DFT results

Ba2CaP2 (P21/c); an estimate of the branch point (r2SCAN+rVV10); charge neutrality level above the VBM: 0.95 eV
Mg3Sn2O7 (Cmc21); an estimate of the branch point (r2SCAN); charge neutrality level above the VBM: 3.63 eV